Calculated properties

We ran ωB97M-V//ωB97X-D3(BJ) on the gas-phase ion-pair formation e⁻ + AuMe(PH3) → AuMe⁻ + PH3⁺ + e⁻ (remark: not checked against measurements) and found that its thermochemical threshold energy at 0 K is 10.73 eV. We ran rev-vdW-DF2 on r2SCAN+rVV10 geometries on free-standing h-BN monolayer with one B vacancy, the 3 atoms bordering it swapped for O, plus one Cu adatom (remark: the same calculation in r2SCAN+rVV10 missed its lab check) and found that its binding energy (at its deepest site, against the free atom, positive if bound) is 0.28 eV, its energy relative to the free atom (at the transition state for passing through) is 2.15 eV, its energy relative to an adatom on the pristine sheet (at its deepest site) is 0.06 eV and its energy relative to an adatom on the pristine sheet (at the transition state for passing through) is 2.50 eV. We ran r2SCAN+rVV10 on the reaction Al* + 3 F* + pyridine(g) → Al vacancy + AlF3(py)(g) (py = pyridine) at a top Al atom (originally bonded to 2 O and 2 F) on amorphous Al2O3 with 7.2 F/nm² (1.11 nm² supercell) (remark: not checked against measurements; one patch of a glass that a learned potential made; the surface is metastable, as it has a lower form) and found that its overall reaction energy per atom removed is 1.32 eV. We ran ωB97X-D3(BJ) on the bimolecular oxidative-addition reaction between CuCl(g) and CH3OH(g) producing CuH(CH3O)Cl(g) (remark: a species has a lower, rearranged form; a species is a high-lying triplet, not what would really form) and found that its reaction entropy at 298 K and 1 bar is -104.5 J/(mol K) and its zero-point contribution to the reaction enthalpy is -16.7 kJ/mol. When an In atom (bonded to 4 O; to 5 O without the defect; 3.97 Å from the defect) at an O vacancy holding one H (charge +1; as H on metal; the missing O was bonded to 1 In, 1 Ga and 2 Zn; nearest metals Zn at 2.0 Å, Zn at 2.0 Å, Ga at 2.2 Å, In at 2.9 Å and Zn at 3.1 Å) in a-InGaZnO (In:Ga:Zn = 2:1:2) is calculated with r2SCAN (remark: not checked against measurements; a learned potential made the glass; includes a lasting rearrangement of the glass; without the cell's charged background, about 0.2 eV higher per unit of positive charge; with the core hole its sign may differ), the initial-state In 1s binding-energy shift (relative to its element's mean in the defect-free film) is 0.76 eV and the initial-state In 1s binding-energy shift (relative to the same atom without the defect) is 0.56 eV. We ran r2SCAN+rVV10 on the reaction Si-Si + H2 → Si-H + H-Si of one molecule with one Si-Si bond in hydrogenated amorphous silicon carbide (SiC:H) with 42% H (modelled as Si40C44H60) (at one 2.49 Å bond picked for a low product, with the attacked Si bonded to 3 C and 1 Si, and the leaving Si to 1 H, 2 C and 1 Si at angles of 96°, 107° and 119° to the bond) (remark: not checked against measurements; the glass is a bond-switching model) and found that its energy of the molecule beside the bond before it reacts (relative to the free gas and the empty glass) is 1.15 eV. We ran HSE06 on r2SCAN geometries on an O atom (bonded to 1 In, 1 Ga and 1 Zn; to 1 In, 1 Ga and 2 Zn without the defect; 2.87 Å from the defect) at an O vacancy holding two H (charge +2; as one H on metal and a hydroxyl; the missing O was bonded to 1 In and 3 Zn; nearest metals Zn at 1.9 Å, Zn at 2.0 Å, Zn at 2.4 Å, In at 2.6 Å and Ga at 3.1 Å) in a-InGaZnO (In:Ga:Zn = 1:1:4) (remark: such values missed their lab check; a learned potential made the glass) and found that its quadrupole coupling C_Q of ¹⁷O is 4.49 MHz. When an O atom (bonded to 2 In and 1 Zn; 3.71 Å from the defect) at interstitial H (charge +1; as a hydroxyl; nearest metals Ga at 2.5 Å, In at 2.8 Å, In at 2.9 Å, In at 3.0 Å and In at 3.0 Å) in amorphous InGaZnO4 with a low mass density of 4.75 g cm⁻³ is calculated with r2SCAN (remark: such values missed their lab check; a learned potential made the glass; includes a lasting rearrangement of the glass; the sign means little, as η is near 1), the quadrupole coupling C_Q of ¹⁷O is -3.82 MHz and the field-gradient asymmetry η is 0.97. When Al-site Ta at the [001] symmetric tilt Σ5 (210) boundary in the L1₂ intermetallic Al3Sc (Γ = 1/1.12 atoms/nm²) is calculated with r2SCAN (remark: not checked against measurements), the segregation energy from a substitutional site in bulk Al3Sc (negative if bound) (most stable site) is -0.75 eV. When the removal of one surface atom as SiF(g) on 4H-SiC(0001), with one H on each top Si atom, after adsorbing 1.0 HF per nm² (0.98 nm² supercell) is calculated with HSE06//r2SCAN+rVV10 (remark: not checked against measurements; a rebuilt layer, which a real surface needn't reach; an upper bound; on the hexagonally stacked one of this polytype's two terraces), the removal energy (at the easiest site found, with any ligands taken from the surface) is 9.59 eV. When Al(Si) in beta-silicon nitride (q = -1, defect density 1×10²⁰ cm⁻³, without phonon-carrier scattering, orientational average) is calculated with r2SCAN + T-matrix and Boltzmann transport (remark: this method missed its lab check on dopants that give free carriers; the defect's scattering is probably a little low; this method makes the pure crystal's conductivity far too high), the lattice thermal conductivity at 300 K (free paths limited by boundaries to 20 nm) is 22.3 W/(m K), the lattice thermal conductivity at 300 K (free paths limited by boundaries to 100 nm) is 53.4 W/(m K) and the lattice thermal conductivity at 300 K (free paths limited by boundaries to 1000 nm) is 110 W/(m K). When Au(Hf) in baddeleyite-type hafnia (charge -2, spin 1/2, about C1 symmetry, nucleus: Au with 4 O at 2.06 to 2.23 Å, part of the defect and with the most spin) is calculated with HSE06 (remark: transition-metal guests' couplings missed their lab check; the orbital term is left out, and may be large), the isotropic ¹⁹⁷Au hyperfine coupling a is -200 MHz and the axial ¹⁹⁷Au hyperfine coupling b (A∥ = a + 2b) is -25.9 MHz. When the reaction CH3* → CH2* + H* on Si-terminated ZrSi2(021) (axes c < a < b) is calculated with harmonic transition-state theory on RPBE//rev-vdW-DF2, the log10 of the forward rate constant in s⁻¹ (200 °C) is 2.1, the log10 of the forward rate constant in s⁻¹ (300 °C) is 4.0, the log10 of the forward rate constant in s⁻¹ (400 °C) is 5.3 and the log10 of the backward rate constant in s⁻¹ (300 °C, per site at unit coverages) is 6.6. We ran B2GP-PLYP-D3(BJ)//ωB97X-D3(BJ) on the loss of NH2 from LaBr2(NH2) to give LaBr2 in the gas phase (remark: not checked against measurements) and found that its bond dissociation energy at 0 K is 4.12 eV. When C2 adsorbed on Al-terminated γ-TiAl(110) is calculated with r2SCAN+rVV10//rev-vdW-DF2 (remark: the same calculation in rev-vdW-DF2 missed its lab check; the slab's lower magnetic state isn't used), the formation energy (against CH4(g) and H2(g)) is 3.24 eV. When antipolar ZrO2 (orthorhombic, Pbca, No. 61) with cation-site occupancies of 12.5% Al and 6.25% Ti and a compensating O-site vacancy fraction of 3.12% (unstressed, disorder represented by a single Zr26Al4Ti2O62 quasirandom cell) is calculated with r2SCAN (remark: not checked against measurements), the shortest edge of the pseudocubic cell is 5.008 Å, the middle edge of the pseudocubic cell is 5.058 Å and the longest edge of the pseudocubic cell is 5.193 Å.